Calculated properties

formula & space group & theory & calculated excess of the least direct gap over the band gap by G0W0, before the exciton [eV] \\
\hline
monoclinic Li$_{2}$Mg$_{5}$In$_{2}$O$_{9}$ & Cm, #8 & G₀W₀@r2SCAN & 0.25 \\